Calculated properties

r²SCAN gives URuS3 (Pnma) an elastic tensor component C44 of 29.5 GPa, an elastic tensor component C55 of 87.9 GPa and an elastic tensor component C66 of 67.8 GPa.

r²SCAN predicts that monoclinic NaSrBO3 (#14) has an elastic tensor component C46 of -9.0 GPa.

r²SCAN predicts that La4CoAu2 (C2/m) has an elastic tensor component C44 of 12.3 GPa, an elastic tensor component C55 of 19.0 GPa, an elastic tensor component C66 of 14.6 GPa, an elastic tensor component C15 of -1.9 GPa, an elastic tensor component C25 of -2.1 GPa and an elastic tensor component C35 of 5.1 GPa.

r²SCAN gives Sr3Rh2Sn4 (C2/m) an elastic tensor component C44 of 27.9 GPa, an elastic tensor component C55 of 20.6 GPa, an elastic tensor component C66 of 33.6 GPa, an elastic tensor component C15 of 5.1 GPa, an elastic tensor component C25 of 2.5 GPa and an elastic tensor component C35 of -8.0 GPa.